compound & space group & system & method & remark & substitution energy E_sub [eV] \\
\hline
BaPdAg2Ga4 & R-3m & Cu substituting for Pd, 1 in 4 & DFT-HSE06 & - & 1.43 \\
monoclinic S4Se4TaW3 & Pm & Sb incorporated on the W sublattice (Sb_{W}) (site 3 of 3), 1 of 6 replaced & rVV10 & - & 4.22 \\
monoclinic HfS6Zr3 & C2/m & C incorporated on the S sublattice (C_{S}) (site 2 of 2), 1 of 18 replaced & DFT-PBEsol & - & 2.92 \\
La3Sc2Ge3 & P63/mcm & Hf substituting for Sc, 1 in 8 & MS-B86bl & doubtful: it includes the strain energy of another functional's geometry & 0.77 \\